Simulation summary

- MnPd6Ga5 (space group Cmmm): r2SCAN meta-GGA magnetisation 0.29 T, spin polarisation at Fermi level -2 %
- Rb₂Pb₃Cl₈ (space group C2/m): HSE06 hybrid DFT theoretical least direct gap 4.43 eV, theoretical band gap with spin-orbit coupling 3.91 eV, theoretical least direct gap with spin-orbit coupling 3.97 eV
- Sr4TeSe3 (space group P2/c): r2SCAN+rVV10 electron effective mass 0.39 m_e
- BaCu9Ge4 (space group I4/mcm): r2SCAN meta-GGA elastic constant (C11) 191 GPa, elastic constant (C12) 91.3 GPa, elastic constant (C13) 65.5 GPa, elastic constant (C33) 202 GPa, elastic constant (C44) 59.4 GPa, elastic constant (C66) 64.4 GPa
- Mg₃Ag₅Sn (space group P6₃/mcm): r2SCAN meta-GGA theoretical band gap with spin-orbit coupling 0.00 eV
- Ra3SrTe4 (space group Cmmm): r2SCAN+SOC valence spin splitting 0.00 meV, valence spin splitting coefficient α 0.00 eV Å, conduction spin splitting 0.00 meV, conduction spin splitting coefficient α 0.00 eV Å
- LaNiOs (space group Imma): r2SCAN meta-GGA nearest neighbours (Os–Os) 2.52 Å, nearest neighbours (Ni–Os) 2.69 Å, nearest neighbours (La–Ni) 3.01 Å
- C₇H₃CdNO₄ (space group P2₁/c): HSE06 hybrid DFT theoretical least direct gap 4.53 eV, theoretical band gap with spin-orbit coupling 4.47 eV
- SrLaRh₂Ga₄ (space group Amm2): r2SCAN meta-GGA quadrupole coupling size (La) 46.8 MHz, highest NQR line (La) 9.80 MHz
- Li3BiI6 (space group C2): r2SCAN+rVV10 nearest neighbours (Li–I) 2.90 Å, nearest neighbours (Bi–I) 3.06 Å
- VRhGa2 (space group Fm-3m): r2SCAN meta-GGA interband ε2 (0.5 eV) 22, interband ε2 (0.75 eV) 15, interband ε2 (1 eV) 8.0, interband ε2 (1.25 eV) 7.5, interband ε2 (1.5 eV) 8.8, interband ε2 (2 eV) 13
- KRaY(BO₃)₂ (space group R3m): r2SCAN meta-GGA formation energy -3.0 eV/atom
- Ni₅SnS (space group P4/mmm): r2SCAN meta-GGA plasma frequency 3.95 eV, rms Fermi velocity 3.49 ×10⁵ m/s, resistivity times mean free path 12.3 ×10⁻¹⁶ Ω m², lowest plasma frequency 3.76 eV, highest plasma frequency 4.04 eV, resistivity times mean free path along best axis 11.3 ×10⁻¹⁶ Ω m²
- C₁₄H₁₇FO₄ (space group P-1): r2SCAN+rVV10 electron mass (at 20° from b) 2.7 m_e, electron mass (at 21° from [1−10]) 5.0 m_e
- LaMgGeBr (space group R-3m): r2SCAN+rVV10 bulk modulus 32 GPa
- LaNiRhSnP (space group P4/nmm): r2SCAN meta-GGA quadrupole coupling size (Ni) 4.76 MHz, highest NQR line (Ni) 2.38 MHz, field gradient Vzz (Rh) -4.36 ×10²¹ V/m², field gradient's asymmetry (Rh) 0.00, field gradient Vzz (Sn) -11.3 ×10²¹ V/m², field gradient's asymmetry (Sn) 0.00